Simulation summary

NbC (Fm-3m, No. 225), oxygen at an interstitial site (O_i), another low site, O takes a site of C and pushes that atom out, O next to 6 Nb and 1 C, host C displaced off the lattice sites, 0.36 Å from the nearest ideal C site | r2SCAN | shortest O-Nb interatomic distance: 2.18 Å | shortest O-C interatomic distance: 2.47 Å